Calculated properties

Crystal	Symmetry	System	Theory	Calculated VBM–CBM gap [eV]	measured
YClBr₂	#12	(001)-plane biaxial strain: +2.25%, cell clamped out of plane	DD-r²SCANH	7.22	-
ordered WS₀.₇₅Se₁.₂₅	#156	+2.4% equibiaxial strain in (0001)	M08-SO	2.64	-
AlTaMoC	#186	-	HISS+SOC	0.00	-
SrBaGe	#216	in the unit cell of BaSrSi	HSE06	0.56	-
NaAlSi	P-6m2	-	HSE06	0.00	NaAlSi (P4/nmm): band gap = 0 eV (a metal, no gap)
Sc2TiSnN	P4/mmm	-	PBEsol+DMFT	0.00	-
rutile SnO2	P42/mnm	+2.4% shear strain between [001] and [110]	HSE06	2.92	unstrained SnO2 (P42/mnm): band gap = 3.6 eV (bulk)
Mo₂YLaN₆	#38	-	HSE06	1.67	-